Calculated properties

Q: What does ωB97X-D3(BJ) give for gaseous TeH(SiH3) (name: hydrido(silyl)tellurium)?
A: The Te–H interatomic distance (central atom to ligand) is 1.650 Å, the Te–Si distance is 2.469 Å and the H-Te-Si bond angle is 92 deg.

Q: What does PBE0-D3(BJ) give for gaseous TeH(SiMe3)?
A: The Te-H bond distance, center to ligand is 1.659 Å, the Te-Si bond distance, center to ligand is 2.519 Å, the IAO net atomic charge on the central tellurium atom is -0.15 e and the Bader partial charge on the Te centre is -0.31 e.

Q: What does ωB97X-D3(BJ) give for gaseous TeH(vinyl)⁻ (doublet, anion of: hydrido(vinyl)tellurium) (remark: the ion is at best metastable)?
A: The Te–H interatomic distance (central atom to ligand) is 1.852 Å, the Te–C interatomic distance (central atom to ligand) is 2.259 Å and the C-Te-H bond angle is 139 deg.

Q: What does ωB97X-D3(BJ) give for gaseous TeH(NEtMe)⁺ (doublet, cation of: (ethylmethylamido)hydridotellurium) (remark: the ion is at best metastable)?
A: The Te–H interatomic distance (central atom to ligand) is 1.654 Å, the Te–N distance is 1.959 Å and the H-Te-N bond angle is 92 deg.

Task: estimate the ωB97X-D3(BJ) result for gaseous TeH(NHMe) (name: hydrido(methylamido)tellurium).
Answer: Te–H interatomic distance (central atom to ligand) 1.667 Å, Te–N distance 2.004 Å and H-Te-N bond angle 98 deg

Q: What does ωB97X-D3(BJ) give for gaseous TeH(vinyl)⁺ (doublet, cation of: hydrido(vinyl)tellurium)?
A: The Te–H interatomic distance (central atom to ligand) is 1.654 Å, the Te–C interatomic distance (central atom to ligand) is 2.032 Å and the C-Te-H bond angle is 95 deg.

Task: estimate the PBE0-D3(BJ) result for gaseous TeH(tBu).
Answer: Te-H bond distance, center to ligand 1.660 Å, Te-C bond distance, center to ligand 2.189 Å, IAO net atomic charge on the central tellurium atom 0.09 e and Bader partial charge on the Te centre 0.35 e